Computed values

## cubic SnO$_2$ (No. 205), point defect $\mathrm{Y_{Sn}}$, site fraction 1/8
HSE06 results
computed maximum bandgap in the neighbourhood of the Fermi energy: 2.537 eV
total spin magnetic moment of the cell: 1 μ_B
maximum site-projected spin moment: 0.214 μ_B
measured: undoped SnO2 (phase not stated): band gap 3.5 eV (before swift heavy ion irradiation)